Calculations on a neutral yttrium-on-aluminum antisite defect in Y₃PtAl₃Si₂ [#189] (27-site supercell, all Δμ = 0 relative to the elemental phases) with TM (remark: doubtful: it includes the strain energy of another functional's geometry) yield a formation energy of 1.30 eV. With r²SCAN+SOC, we obtain for a (100) slab of WPd₂ [#71] (film 4.1 angstroms in thickness) (remark: doubtful: it includes the strain energy of another functional's geometry) a surface energy of 2.46 J/m2.